Simulation summary

Crystal & System & Method & Remark & Result \\
\hline
vacant Ge site near the interface between a SiO$_{2}$ layer and the underlying Si$_{0.75}$Ge$_{0.25}$(001) held at the in-plane lattice constant of Si & 7.7 Å into the Si0.75Ge0.25 from interface 1, at a site bonded to 1 Ge + 3 Si & HISS & one site in one model; the same calculation in HSE06 missed its lab check & E$_{t}$ − E$_{v}$ (+1/0), Si$_{0.75}$Ge$_{0.25}$ 0.29 eV \\
near-interfacial H_i defect in a heterostructure of HfO$_{2}$/SiO$_{2}$ on Si$_{0.75}$Ge$_{0.25}$(001) epitaxially strained to Si & 6.6 Å into the Si0.75Ge0.25 from interface 4, the lower (001) face of Si0.75Ge0.25 against SiO2, bonded to 2 Si at charge +1, bonded to 1 Si at charge -1 & r²SCAN & one site in one model; a metastable level in HSE06; the same calculation in HSE06 missed its lab check & E$_{t}$ − E$_{v}$ (+1/0), Si$_{0.75}$Ge$_{0.25}$ 0.37 eV; E$_{t}$ − E$_{v}$ (0/-1), Si$_{0.75}$Ge$_{0.25}$ 0.24 eV \\